rutile TiO₂(100) in P4₂/mnm, tetragonal
functional: the study of adsorption in HSE06 (starting from r2SCAN's structures)
HSE06 adsorption energy of NH₃: -1.03 eV

bixbyite In2O3 in Ia-3, (111) surface, slab: large
functional: the study of adsorption in HSE06 (starting from r2SCAN's structures)
HSE06 adsorption energy of NH₃: -0.83 eV

AgScHfSe₂S₂(110) in P4₁22, tetragonal, slab: large
functional: the study of adsorption in HSE06 (starting from r2SCAN's structures)
HSE06 adsorption energy of NH₃: -1.15 eV

In₃GaO₆(111) in Ia3̄, cubic, slab: large
functional: the study of adsorption in HSE06 (starting from r2SCAN's structures)
HSE06 adsorption energy of NH₃: -0.82 eV